When Zn at the Σ3 (112)[1-10] twin (coherent, symmetric tilt) in bcc Mo (1.37 at/nm² of solute) is calculated with r²SCAN (remark: this method missed its lab check), the solute segregation energy from its most stable site in bulk Mo to the most favourable segregation site (negative for exothermic segregation) is -0.20 eV.